DFT results

At the isotropic Eliashberg theory in PBEsol level, cubic MgNi6ZnN2 (#225) shows a T_c (isotropic Migdal–Eliashberg) of 12.7 K.

According to r2SCAN's bands fitted to HSE06's (with spin-orbit coupling), SnGeSe2 (Pmc21) has an E_g of the adopted band structure in HSE06 with spin-orbit interaction of 1.09 eV.